According to PBEsol, TiO2 in its rutile form (film orientation: (101), in-plane lattice: clamped to IrO2, space group: P21/c, axes: ideal rutile cell) (remark: not checked against measurements) has a lattice parameter a of 4.637 angstrom, a lattice parameter b of 4.472 angstrom, a lattice parameter c of 2.949 angstrom, a cell volume divided by the number of formula units of 30.58 Å³ and a maximum deviation of the cell angles from 90° of 0.5 deg.

According to a collision-limit estimate on ωB97M(2)//PBE0-D3(BJ), the gas-phase reaction Hf(NMe2)2 → Hf(NMe2) + NMe2 (remark: not checked against measurements) has an upper bound on log10(k∞/s⁻¹) at 200 °C of -24.8, an upper bound on log10(k∞/s⁻¹) at 300 °C of -17.1 and an upper bound on log10(k∞/s⁻¹) at 400 °C of -11.6.

According to r2SCAN+rVV10, one CO2 molecule on free-standing monolayer h-BN with a triangular nine-atom hole (six B and three N) whose 9 rim atoms each carry one H (translocation transition state) has a centre-of-mass height above the mid-plane of the sheet of 0.00 angstrom, a lateral COM distance from the defect centre of 0.60 angstrom, an acute angle between the molecule's axis and the sheet's normal of 17 degrees, a Bader net charge Q_mol on the molecule of -0.02 e, a shortest contact distance d_min from O in the molecule to H in the sheet of 2.32 angstrom and a shortest contact distance d_min from C in the molecule to H in the sheet of 2.51 angstrom.

According to HSE06, (Mg, Zr)-codoped w-Al0.75Sc0.25N with Mg on 8.33% and Zr on 8.33% of cation sites (no applied stress, one SQS realization with cell contents Al28Sc12Zr4Mg4N48) has an ε11^S (static, ⊥ c) of 9.53 and an εzz (static, z ∥ c) at constant strain of 13.98.

At the harmonic transition-state theory on r2SCAN+rVV10//rev-vdW-DF2 level, SiClI* → SiI* + Cl* on Si-terminated TiSi(210) (b < c < a) (remark: the same calculation in rev-vdW-DF2 missed its lab check on barriers) shows a log10(kf/s⁻¹) at 200 °C of 10.1, a log10(kf/s⁻¹) at 300 °C of 10.6, a log10(kf/s⁻¹) at 400 °C of 10.9 and a log10 kb (s⁻¹ per site, unit coverages) at 300 °C of 10.7.

According to rev-vdW-DF2, an ordered monolayer of the alkyne C10H18 (R-C≡CH → RCC* + ½ H2, R = octyl) on adsorbate-free Mo(110) surface (coverage 4.09 molecules nm⁻², 2 per surface cell) has a number of gauche torsions along the tails, Ng of 0 per cell, an average number of bonds to the surface of 6 per molecule and an average length of the bonds between the molecule's carbon and surface molybdenum of 2.22 angstrom.

At the DD-r2SCAN + one-dimensional multiphonon theory with HSE06 coupling level, Cr on Si's site in diamond cubic Si (Fd-3m) (net spin 2 μB at charge 0 and 3 μB at charge -1) (remark: may be a broken-symmetry spin state; from an extrapolated curve; such values missed their lab check badly, and real capture can be far faster) shows an electron-capture cross section of the 0 charge state at 300 K, direct multiphonon process of 1.4e-15 cm².

At the PBEsol level, (Mg, Ti)-codoped w-AlN with Mg on 8.33% and Ti on 8.33% of cation sites ((0001) film, biaxial strain ε = +2%, one quasi-random cation arrangement in an Al40Mg4Ti4N48 cell) (remark: the same calculation in r2SCAN+rVV10 missed its lab check) shows a high-frequency dielectric constant perpendicular to the c axis of 5.05 and a high-frequency dielectric constant parallel to the c axis of 5.44.

At the r2SCAN+rVV10 level, Si0.5Ge0.5(100)-(2×1), with one H on each dimer atom, after replacing 6.5 H per nm² by Br (1.23 nm² cell) (remark: one random arrangement of the alloy) shows a mean QTAIM (Bader) atomic charge in the starting surface, surface Ge subsequently bonded to 1 added Br of 0.14 e, a post-modification mean Bader charge of surface Ge bound to 1 added Br of 0.26 e, a mean length of the intact back bonds to Ge, Si before the modification (surface Ge bonded to 1 Br of the added atoms) of 2.431 Å and a mean length of the intact back bonds to Ge, Si after the modification (surface Ge bonded to 1 Br of the added atoms) of 2.439 Å.

According to scalar-relativistic ωB97M-V, the helium–nitrogen neutral-atom pair in isolation (zero of energy at infinitely separated atoms, lowest electronic state obtained) (remark: not checked against measurements) has an interatomic potential energy U(r) at r = 1.2 Å of 3.359 eV, an interatomic potential energy U(r) at r = 1.3 Å of 3.136 eV, an interatomic potential energy U(r) at r = 1.4 Å of 2.354 eV, an interatomic potential energy U(r) at r = 1.5 Å of 1.661 eV, an interatomic potential energy U(r) at r = 1.6 Å of 1.163 eV and an interatomic potential energy U(r) at r = 1.8 Å of 0.557 eV.

According to r2SCAN-D4/SMD//B3LYP-D4, aqueous-phase H2O2 oxidation of the Ge-H bond in the GeH(GeH3)F-H cluster model of Ge (stepwise oxidative pathway, 1 M etchant, 3 added explicit waters) (remark: this method missed its lab check; ωB97M-V's barriers for Ge and SiGe are far above those from measured etch rates) has an activation free energy at 25 °C (largest rise from the reactants or any earlier minimum) of 101.1 kJ/mol and a decadic logarithm of the Eyring–Polanyi rate per bond in s⁻¹ at 25 °C with etchant at 1 mol dm⁻³ of -4.9.

According to r2SCAN+rVV10, a Si atom (in C4H12NSi; bonded to 2 H and N, and to O of the surface) of reacted SiH3(NEt2) (split into C4H12NSi (on Al and O) and H (on Al)) on pristine (0001) facet of α-phase Al2O3 (surface concentration Γ = 0.73 nm⁻²) (remark: other products may be lower) has a r(Si-H) of 1.47 angstrom, a r(Si-N) of 1.86 angstrom, a bond length between adsorbate Si and surface O of 1.69 angstrom and a height along the surface normal, measured from the adsorbate-free slab's topmost heavy atom of 1.9 angstrom.

According to PBEsol + non-self-consistent spin-orbit coupling on rescaled r2SCAN geometries, a free-standing 0.63 nm diameter [001] nanowire of MoSi2 (I4/mmm) (18 atoms per repeat, as Mo6Si12) has a DOS at EF of 0.877 states/(eV atom).

According to HSE06 on r2SCAN geometries, an In atom (bonded to 5 O; 2.97 Å from the defect) at an O vacancy holding two H (charge 0; as two H on metals; the missing O was bonded to 4 In and 1 Zn; nearest metals Zn at 1.7 Å, In at 2.4 Å, In at 2.6 Å, In at 2.7 Å and In at 2.7 Å) in amorphous indium-zinc oxide (5:1 In:Zn) (remark: such values missed their lab check, which had only other elements; a learned potential made the glass) has a ¹¹⁵In quadrupolar coupling constant C_Q of -290 MHz.

At the rev-vdW-DF2//r2SCAN+rVV10 level, the reaction Ru(chd)(CO)3 → C9H7O3Ru* + H* (by C-H scission; Ru(chd)(CO)3 = tricarbonyl(1,3-cyclohexadiene)ruthenium) at a full inhibitor layer of acetic acid (bound by AcOH → C2H3O2* + ½ H2; 7.6 per nm²), less one molecule per cell, on Ru(0001) (clean surface) (lateral cell area: 1.57 nm²) (remark: not checked against measurements; a product has no bond to the surface, and might desorb) shows a reaction energy before product desorption, relative to the separated reactants of 0.52 eV.

According to CCSD(T)//ωB97X-D3(BJ), the gas-phase ion-pair formation e⁻ + ScFCl2 → ScFCl⁺ + Cl⁻ + e⁻ (remark: not checked against measurements) has an Eth (thermochemical, 0 K) of 8.86 eV.

At the B2GP-PLYP-D3(BJ)//ωB97X-D3(BJ) level, dissociative electron ionisation of an isolated NFCl molecule giving neutral NF, Cl⁺ and 2 outgoing electrons (remark: not checked against measurements) shows an Eth (thermochemical, 0 K) of 14.74 eV.

At the r2SCAN+rVV10 level, a C atom (in C6H14O3V; bonded to 3 H and C; one of 4 alike) of the adsorbed product of the step O-H* + VO(OiPr)3 → O-VO(OiPr)2* + iPrOH on α-cristobalite SiO2(101) surface with 4.9 single silanol groups per nm² (surface concentration Γ = 0.61 nm⁻²) (remark: the product may have lower forms) shows a r(C-H) of 1.09 angstrom, a C-C bond distance of 1.51 angstrom and a height along the surface normal, measured from the adsorbate-free slab's topmost heavy atom of 3.2 angstrom.

At the RPBE level, V(110) (remark: the slab's magnetism may be an artefact) shows an E_vac − EF of 4.61 eV.

At the ωB97M-V/C-PCM//B3LYP-D4 level, F⁻-mediated splitting of SiH(SiH3)2-GeH3 (SiGe model cluster) at its Si–Ge bond under aqueous conditions (3 additional explicit water molecules, 1 M etchant, associative mechanism) (remark: this method missed its lab check; the change with temperature is unreliable; ωB97M-V's barriers for Ge and SiGe are far above those from measured etch rates) shows a decadic logarithm of the Eyring–Polanyi rate per bond in s⁻¹ at 80 °C with etchant at 1 mol dm⁻³ of -1.3.

At the PBEsol ΔSCF on HSE06 geometries level, a Zr atom (bonded to 7 O at 1.99 to 2.60 Å; 2.4 Å from the defect's centre; 3.9 Å into the orthorhombic Hf0.5Zr0.5O2 from the interface) at an O vacancy (charge +2; 1.8 Å into the orthorhombic Hf0.5Zr0.5O2 from the interface) in a stack of orthorhombic Hf0.5Zr0.5O2(100) on amorphous SiO2 (remark: atoms' shifts narrowly missed their lab check; one small model of the interface; the alloy is an ordered stand-in) shows a Zr 3d chemical shift relative to the same atom in the absence of the defect of 0.22 eV, a contribution of initial-state effects to the zirconium 3d XPS shift compared with the same atom without the defect of 0.21 eV and a Zr 3d ΔBE, final-state part (with defect minus without, same atom) of 0.01 eV.

At the LC-ωPBE-D3(BJ)/SMD//B3LYP-D4 level, the H3PO4-assisted Si(OH)3-N(SiH3)2 + H2O reaction (aqueous Si–N cleavage, silicon nitride cluster model) (3 additional explicit water molecules, 1 M etchant, associative mechanism) (remark: this method missed its lab check; ωB97M-V's Si-N barriers are far below those from measured etch rates) shows an activation free energy at 25 °C (largest rise from the reactants or any earlier minimum) of 79.0 kJ/mol and a decadic logarithm of the Eyring–Polanyi rate per bond in s⁻¹ at 25 °C with etchant at 1 mol dm⁻³ of -1.0.

According to r2SCAN + T-matrix and Boltzmann transport, substitutional niobium on the gallium site in gallium(III) nitride ([defect] = 1×10²⁰ cm⁻³, q = +2, ignoring scattering from mobile carriers) (remark: this method missed its lab check on dopants that give free carriers; the defect's scattering is probably a little low) has a lattice thermal conductivity perpendicular to the c axis at 300 K of 160 W m-1 K-1 and a lattice thermal conductivity along the c axis at 300 K of 145 W m-1 K-1.

According to scalar-relativistic r2SCAN, the argon–lead neutral-atom pair in isolation (head-on impact, CM-frame energies, lowest electronic state obtained) (remark: not checked against measurements; lacks spin-orbit coupling, which matters here) has a distance of closest approach r0 at E = 1 eV of 2.364 angstrom, a distance of closest approach r0 at E = 3 eV of 2.101 angstrom, a distance of closest approach r0 at E = 10 eV of 1.783 angstrom, a distance of closest approach r0 at E = 30 eV of 1.483 angstrom and a distance of closest approach r0 at E = 100 eV of 1.156 angstrom.